Simulation summary

r²SCAN+rVV10 run on NH₂/NH-terminated β-Si₃N₄(0001) (6.0 NH₂ nm⁻², 6.0 NH nm⁻²), reaction N-H* + Cu(acac)2 → N-Cu(acac)* + Hacac (first ligand exchange), 1.50 nm² surface cell (remark: the saddle covers only a later part of the step) finished: Bader charge of reacting Cu (TS) = 1.09 e